Calculated properties

| Compound | Symmetry | System | Functional | 3rd-order/2nd-order force ratio in percent for thermal displacements with classical statistics | Percent of heat-carrying phonon scattering due to four-phonon processes | Percentage of κ_lat carried by phonon coherences |
|---|---|---|---|---|---|---|
| ScPS4 | P-1 | at 300 K | r2SCAN+rVV10 | 17 | 6 | 5 |
| CrBr3 | R-3 | 600 K | r2SCAN+U+rVV10 | 24 | 14 | 6 |
| TaCu3TeSe3 | R3m | 300 K | r2SCAN | 20 | 7 | 1 |
| MgSrP3O2N5 | P21/c | 600 K | r2SCAN | 16 | 13 | 36 |
| Fe3Sr2O3Se2 | Pbam | 300 K | r2SCAN | 20 | 16 | 15 |
| AgRhGeS4 | Imma | at 300 K | r2SCAN | 15 | 5 | 4 |
| Ga2MgTe4 | I-42m | 300 K | r2SCAN+rVV10 | 20 | 10 | 1 |
| NaEuAsS4 | Ama2 | at 300 K | r2SCAN | 20 | 22 | 23 |
| RuSrSbO6 | P312 | 300 K | r2SCAN | 14 | 5 | 2 |
| V4BaO9 | P2/c | 600 K | r2SCAN+U | 23 | 14 | 29 |
| ZnAl2O4 spinel | Fd-3m | at 600 K | r2SCAN | 17 | 6 | 8 |
| SnBaP2Se8 | P-3 | 300 K | r2SCAN+rVV10 | 20 | 18 | 37 |
| MnFeP2O8 | Pmn21 | 600 K | r2SCAN+U | 18 | 16 | 25 |
| Zn4MnOS4 | Cm | at 600 K | r2SCAN | 29 | 22 | 6 |
| B1 AlN | - | 600 K | r2SCAN | 14 | 12 | 2 |
| SnAg4P10 | R3m | 600 K | r2SCAN | 24 | 21 | 15 |
| Ba8Zr3Sb4O24 | I4/mmm | at 300 K | r2SCAN | 15 | 6 | 15 |
| ordered W0.5Mo0.5Se2 | P-6m2 | 600 K | r2SCAN+rVV10 | 18 | 4 | 0.00 |
| InZnAsTe | R3m | 300 K | r2SCAN+rVV10 | 20 | 15 | 1 |
| VTaHfO6 | P42nm | 600 K | r2SCAN+U | 20 | 11 | 18 |
| CoMn4O8 | C2/m | at 300 K | r2SCAN+U | 14 | 4 | 4 |
| 2H-LaBr2 | - | 300 K | r2SCAN+rVV10 | 21 | 14 | 1 |
| SnEuSbO6 | P312 | 300 K | r2SCAN | 14 | 3 | 2 |
| Ru2CaBa3O9 | P-3m1 | 300 K | r2SCAN | 15 | 9 | 8 |
| ScNaCl4 | Pbcn | 300 K | r2SCAN+rVV10 | 23 | 16 | 33 |
| MgAl2TeO6 | C2/c | at 600 K | r2SCAN | 20 | 8 | 15 |
| Li2ZrN2 | P-3m1 | at 300 K | r2SCAN | 13 | 7 | 3 |
| PtZrGe | F-43m | 600 K | r2SCAN | 18 | 7 | 1 |
| ZnSr2SbP | Cmc21 | 600 K | r2SCAN+rVV10 | 27 | 14 | 12 |
| BaAl2TeO6 | C2/c | at 300 K | r2SCAN | 16 | 16 | 9 |
| beta-AlAgO2 | - | 300 K | r2SCAN | 17 | 28 | 28 |
| TlIn3S5 | C2/m | at 300 K | r2SCAN | 19 | 20 | 35 |